{"formula": "dinickel boride (Ni2B)", "sg": "I4/mcm", "xc": "r²SCAN+rVV10", "net magnetization [μB per atom]": 0.0}